With r2SCAN+rVV10, we obtain for O-deficient, Lu-doped monoclinic HfO₂ (P21/c), 6.25% of cation sites holding Lu and 1.56% of O sites empty for charge neutrality (film constrained in plane to the (001) net of the polar phase, biaxially strained by -2%, own lowest-energy orientation, alloy modeled by one Hf₃₀Lu₂O₆₃ SQS) a monoclinic angle of 98.0 degrees, a volume per cation site of 33.47 Å³ and a mean in-plane stress (positive if tensile) of -9.9 GPa.

With r2SCAN+rVV10, we obtain for monoclinic (P21/c) HfO2 with Mg on 3.12% of the cation sites and Ta on 6.25% of the cation sites (stress-free, one quasi-random Hf29Ta2MgO64 cell) a monoclinic angle of 99.2 degrees and a volume per cation site of 34.02 Å³.